Calculations on a neutral S vacancy (site 1 of 5) in Mo3ReS5Se3 in Cm (24-atom cell, from the pure elements) with MS-PBEl (remark: doubtful: it includes the strain energy of another functional's geometry) yield a formation energy of 2.78 eV.